Calculations on a Zn atom (bonded to 4 O at 1.92 to 2.11 Å) in amorphous Ga-Zn oxide (Ga:Zn = 1:2) (defect-free, quenched sample 6) with LAK on r2SCAN geometries (remark: such values missed their lab check; a learned potential made the glass) yield a quadrupole coupling C_Q of ⁶⁷Zn of -19.6 MHz.